Simulation summary

| crystal | system | functional | remark | result |
|---|---|---|---|---|
| gaseous MnCp(CO)2(PH3) | name: dicarbonyl(cyclopentadienyl)(phosphine)manganese | r2SCAN-D4//ωB97X-D3(BJ) | not checked against measurements; the double hybrid and the other functionals disagree | vertical IP 7.28 eV; adiabatic IE 7.06 eV |
| one additional N atom incorporated in an amorphous W36Si14N50 matrix | no ZPVE, mean of per-cell values | DFT-r2SCAN | not checked against measurements; an unconverged hop may be higher; one hop may have a higher saddle; leaves out a cell with no converged saddle; exchange with the host's own atoms wasn't searched, and may be easier; for H in metallic glasses such barriers are mostly above the measured ones; a learned potential made the glass | activation energy Qp for permeation from gaseous N2 on a per-atom basis 1.92 eV; diffusion energy barrier 3.64 eV |